Within SevenNet-l3i5 (machine-learned potential), Ag₂PdSiO₄ [I4̄m2, tetragonal] is found to have a volume of 12.2 Å³/atom. ordered Ge₀.₅Si₀.₅O₂ [C222₁, orthorhombic] was studied in rigid-ion Morse (force field), where its volume equals 18.5 Å³/atom.